- tetragonal (P42/nmc) ZrO2 with Gd on 12.5% of the cation sites and compensating vacancies on 3.12% of the O sites, clamped to the polar phase's (111) plane at +2% biaxial strain, in its own lowest orientation, one quasi-random Zr28Gd4O62 cell: r2SCAN (remark: the same calculation in r2SCAN+rVV10 missed its lab check; the polar phase is strongly distorted; a more distorted form of the stress-free polar phase is lower; the tetragonal cell is distorted, and is tetragonal only on average) energy relative to the polar orthorhombic Pca2_1 film -41.0 meV per formula unit
- polar orthorhombic (Pca21) HfO2 with Sc on 12.5% of the cation sites and compensating vacancies on 3.12% of the O sites, clamped to the polar phase's (001) plane at -2% biaxial strain, in its own lowest orientation, one quasi-random Hf28Sc4O62 cell: PBEsol (remark: not checked against measurements) energy relative to the polar orthorhombic Pca2_1 film -23.7 meV per formula unit
- Ba:Hf0.5Zr0.5O2 in the antipolar Pbca phase, 3.12 cation% Ba, with compensating V_O on 1.56% of O sites, in-plane lattice fixed to the polar phase's (111) plane at 0% biaxial strain, most stable orientation of this phase, one Zr16Hf15BaO63 special quasirandom structure: PBEsol (remark: not checked against measurements) energy relative to the polar orthorhombic Pca2_1 film -13.6 meV per formula unit
- tetragonal (P42/nmc) ZrO2 with Al on 6.25% of the cation sites and Ta on 6.25% of the cation sites, clamped to the polar phase's (001) plane at 0% biaxial strain, in its own lowest orientation, one quasi-random Zr28Al2Ta2O64 cell: r2SCAN (remark: the same calculation in r2SCAN+rVV10 missed its lab check) energy relative to the polar orthorhombic Pca2_1 film 2.4 meV per formula unit
- antipolar ZrO2, orthorhombic, SG 61 (Pbca), in-plane cell vectors of the polar phase's (101) plane scaled by -2% biaxial strain, own orientation of lowest energy: HSE06 on r²SCAN+rVV10 geometries (remark: not checked against measurements) energy relative to the polar orthorhombic Pca2_1 film -16.5 meV per formula unit
- monoclinic HfO2 (P21/c) alloyed with Y and Nb at 6.25% and 6.25% of the metal sites, respectively, in-plane lattice fixed to the polar phase's (001) plane at +2% biaxial strain, most stable orientation of this phase, one Hf28Y2Nb2O64 special quasirandom structure: PBEsol (remark: not checked against measurements) energy relative to the polar orthorhombic Pca2_1 film -83.8 meV per formula unit
- P21/c-Hf0.5Zr0.5O2, in-plane lattice fixed to the polar phase's (101) plane at -1% biaxial strain, most stable orientation of this phase, one Hf16Zr16O64 special quasirandom structure: r²SCAN+rVV10 (remark: not checked against measurements; the monoclinic phase is strongly distorted) energy relative to the polar orthorhombic Pca2_1 film 55.8 meV per formula unit
- tetragonal (P42/nmc) Hf0.5Zr0.5O2 with Gd on 12.5% of the cation sites and compensating vacancies on 3.12% of the O sites, clamped to the polar phase's (001) plane at +2% biaxial strain, in its own lowest orientation, one quasi-random Hf14Zr14Gd4O62 cell: r²SCAN+rVV10 (remark: this method missed its lab check; the tetragonal cell is distorted, and is tetragonal only on average) energy relative to the polar orthorhombic Pca2_1 film 12.0 meV per formula unit
- polar orthorhombic (Pca21) HfO2 with Sc on 6.25% of the cation sites and compensating vacancies on 1.56% of the O sites, clamped to the polar phase's (001) plane at +3% biaxial strain, in its own lowest orientation, one quasi-random Hf30Sc2O63 cell: PBEsol (remark: not checked against measurements) energy relative to the polar orthorhombic Pca2_1 film -24.2 meV per formula unit
- Lu:ZrO2 in the antipolar Pbca phase, 6.25 cation% Lu, with compensating V_O on 1.56% of O sites, in-plane lattice fixed to the polar phase's (001) plane at +2% biaxial strain, most stable orientation of this phase, one Zr30Lu2O63 special quasirandom structure: LDA (remark: not checked against measurements) energy relative to the polar orthorhombic Pca2_1 film -20.9 meV per formula unit
- monoclinic (P21/c) ZrO2 with Ga on 6.25% of the cation sites and compensating vacancies on 1.56% of the O sites, clamped to the polar phase's (001) plane at -3% biaxial strain, in its own lowest orientation, one quasi-random Zr30Ga2O63 cell: HSE06 on r²SCAN+rVV10 geometries (remark: not checked against measurements) energy relative to the polar orthorhombic Pca2_1 film -48.9 meV per formula unit
- Ce-doped polar orthorhombic HfO2 (Pca2₁) with Ce on 12.5% of cation sites, in-plane lattice fixed to the polar phase's (111) plane at -2% biaxial strain, most stable orientation of this phase, one Hf28Ce4O64 special quasirandom structure: r²SCAN+rVV10 (remark: not checked against measurements) energy relative to the polar orthorhombic Pca2_1 film -0.3 meV per formula unit